When the gas-phase oxidative addition PtCl2(CO)2 + CH3OH → PtH(CH3O)Cl2(CO)2 is calculated with CCSD(T)//ωB97X-D3(BJ) (remark: the same calculation in ωB97M-V missed its lab check on transition metals' reaction enthalpies), the enthalpy of reaction at 298 K is 167.4 kJ/mol.
We ran PBE0-D3(BJ) on the gas-phase reaction Zr(NEt2)4 + H2S → Zr(NEt2)3(SH) + HNEt2 (remark: not checked against measurements) and found that its reaction enthalpy at 298 K is -60.4 kJ/mol and its ΔrS(298 K, 1 bar) is 30 J/(mol K).
We ran ωB97M-V//ωB97X-D3(BJ) on the gas-phase reaction TaF₅ + N₂H₄ → Ta(NH₂NH)F₄ + HF (remark: this method missed its lab check on transition metals' reaction enthalpies) and found that its enthalpy of reaction at 298 K is 29.1 kJ/mol, its ΔG of reaction at 100 °C and 1 bar is 38.6 kJ/mol, its ΔG of reaction at 200 °C and 1 bar is 40.8 kJ/mol, its ΔG of reaction at 300 °C and 1 bar is 42.7 kJ/mol and its ΔG of reaction at 400 °C and 1 bar is 44.4 kJ/mol.
We ran ωB97M(2)//PBE0-D3(BJ) on the gas-phase reaction SiCl3N(C(CH3)(NCH(CH3)2))(CH(CH3)2) → SiCl3NHCH(CH3)2 + CH3CH(CH3)NCCH2 (remark: not checked against measurements) and found that its reaction enthalpy at 298 K is 142.3 kJ/mol.
We ran PW6B95-D3(BJ)//ωB97X-D3(BJ) on the gas-phase reaction Al(CH3)3 + Si(OH)(CH3)(OSiH3)2 → Al(OSi(CH3)(OSiH3)2)(CH3)2 + CH4 (second reactant: a molecular model of a silanol beside a methyl; surface modeled: a low-k organosilicate) (remark: not checked against measurements; the new group bends back onto the metal, which a surface may not allow) and found that its enthalpy of reaction at 298 K is -188.0 kJ/mol.
When the gas-phase reaction Si(nBu)(NMe2)3 → SiH(NMe2)3 + C4H8 (C4H8: 1-butene) is calculated with r²SCAN-D4//PBE0-D3(BJ) (remark: not checked against measurements), the reaction enthalpy at 298 K is 121.7 kJ/mol.
When the gas-phase reaction cyclo[C(CH3)CH2CH2CH2CH] → cyclo[C(CH3)CH2CH2CHCH] + H is calculated with r²SCAN+rVV10//PBE0-D3(BJ) (remark: not checked against measurements), the reaction enthalpy at 298 K is 321.7 kJ/mol.
We ran PW6B95-D3(BJ)//ωB97X-D3(BJ) on the gas-phase protolysis Ru(EtCp)(dmpd) + HCOOH → Ru(EtCp)(HCOO) + Hdmpd (Hdmpd: 2,4-dimethyl-1,3-pentadiene, dmpd: 2,4-dimethylpentadienyl) (remark: the same calculation in ωB97M-V missed its lab check on transition metals' reaction enthalpies) and found that its enthalpy of reaction at 298 K is 107.9 kJ/mol.
We ran r²SCAN-D4//ωB97X-D3(BJ) on the gas-phase reaction Si(CH3)3(NHSi(CH3)3) + Si(OH)(CH3)(OSiH3)2 → Si(CH3)(OSiH3)2(OSi(CH3)3) + Si(CH3)3(NH2) (second reactant: a molecular model of a silanol beside a methyl; surface modeled: a low-k organosilicate) (remark: not checked against measurements) and found that its enthalpy of reaction at 298 K is -62.7 kJ/mol.
We ran PW6B95-D3(BJ)//ωB97X-D3(BJ) on the gas-phase reaction MoO2Br2 + cyclo[OSiH2OSiH2] → MoO2(OSiH2OSiH2Br)Br (second reactant: a molecular model of a siloxane ring of two Si; surface modeled: silica) (remark: not checked against measurements) and found that its enthalpy of reaction at 298 K is -112.0 kJ/mol.
When the gas-phase protolysis Al(CH3)3 + HN(CH3)2 → Al(N(CH3)2)(CH3)2 + CH4 is calculated with CCSD(T)//ωB97X-D3(BJ), the enthalpy of reaction at 298 K is -103.8 kJ/mol.
We ran PW6B95-D3(BJ)//ωB97X-D3(BJ) on the gas-phase reaction CH3C(O)OH + Si(O)(OSiH3)2 → Si(OH)(OSiH3)2(OC(O)(CH3)) (second reactant: a molecular model of a silanone, which is an Si=O; surface modeled: silica) (remark: not checked against measurements) and found that its enthalpy of reaction at 298 K is -296.6 kJ/mol.
When the gas-phase reaction Si(CH3)3(N(C(CH3)(NCH(CH3)2))(CH(CH3)2)) → Si(CH3)3(N(C(CH3)(NCHCH3))(CH(CH3)2)) + CH3 is calculated with r²SCAN+rVV10//PBE0-D3(BJ) (remark: not checked against measurements), the reaction enthalpy at 298 K is 271.4 kJ/mol.
When the gas-phase reaction SiI3N(C(CH3)(NCH3))(CH3) → SiI3NHCH3 + CH3NCCH2 is calculated with rev-vdW-DF2//PBE0-D3(BJ) (remark: not checked against measurements), the reaction enthalpy at 298 K is 156.4 kJ/mol.
When gas-phase abstraction from ZrF₄ by SiH₃ to form ZrF₃ and SiH₃F is calculated with PBE0-D3(BJ)//ωB97X-D3(BJ) (remark: the same calculation in ωB97M-V missed its lab check on transition metals' reaction enthalpies), the enthalpy of reaction at 298 K is 31.3 kJ/mol.
We ran PBE0-D3(BJ) on the gas-phase reaction Ge(hmds)2 + H2O → Ge(hmds)(OH) + SiMe3(NHSiMe3) (hmds: bis(trimethylsilyl)amido) (remark: not checked against measurements) and found that its reaction enthalpy at 298 K is -38.1 kJ/mol and its ΔrS(298 K, 1 bar) is 76 J/(mol K).
When the gas-phase reaction W(O)HCl3 → WOCl2 + HCl is calculated with CCSD(T)//PBE0-D3(BJ) (remark: not checked against measurements; a ground state's spin is unsure), the reaction enthalpy at 298 K is 148.6 kJ/mol.
We ran CCSD(T)//PBE0-D3(BJ) on the gas-phase reaction Al(CH3CH(CH2)CH3)2Cp → AlH(CH3CH(CH2)CH3)Cp + CH3C(CH2)CH3 (remark: the same calculation in ωB97M-V missed its lab check) and found that its reaction enthalpy at 298 K is 101.9 kJ/mol.
We ran PBE0-D3(BJ)//ωB97X-D3(BJ) on the gas-phase reaction CoCp(CO) + SiF(OH)(OSiH3)2 → CoH(OSiF(OSiH3)2)Cp(CO) (second reactant: a molecular model of a silanol beside a fluoride; surface modeled: silica) (remark: not checked against measurements; a species has a lower, rearranged form) and found that its enthalpy of reaction at 298 K is 19.7 kJ/mol.
When the gas-phase abstraction ReF6 + SiH3 → ReF5 + SiH3F is calculated with PW6B95-D3(BJ)//ωB97X-D3(BJ) (remark: the same calculation in ωB97M-V missed its lab check on transition metals' reaction enthalpies; strong spin-orbit coupling is left out), the enthalpy of reaction at 298 K is -250.5 kJ/mol.
When the gas-phase reaction TiH4 + HF → TiH3F + H2 is calculated with r²SCAN-D4//PBE0-D3(BJ) (remark: not checked against measurements), the reaction enthalpy at 298 K is -251.4 kJ/mol.
We ran ωB97M(2)//PBE0-D3(BJ) on the gas-phase reaction Zn(C2H5)Br → ZnBr + C2H5 (remark: not checked against measurements) and found that its reaction enthalpy at 298 K is 290.2 kJ/mol.
We ran ωB97M-V//ωB97X-D3(BJ) on the bimolecular oxidative-addition reaction between RhCl(CO)(g) and H₂O(g) producing RhH(OH)Cl(CO)(g) (remark: this method missed its lab check on transition metals' reaction enthalpies) and found that its enthalpy of reaction at 298 K is 10.7 kJ/mol, its ΔG of reaction at 100 °C and 1 bar is 61.1 kJ/mol, its ΔG of reaction at 200 °C and 1 bar is 74.3 kJ/mol, its ΔG of reaction at 300 °C and 1 bar is 87.3 kJ/mol and its ΔG of reaction at 400 °C and 1 bar is 100.1 kJ/mol.
When the gas-phase reaction Ag(Me-amd) + H2O → Ag(OH) + HMe-amd (Me-amd: N,N'-dimethylacetamidinato) is calculated with PBE0-D3(BJ) (remark: not checked against measurements), the reaction enthalpy at 298 K is 49.1 kJ/mol and the ΔrS(298 K, 1 bar) is 16 J/(mol K).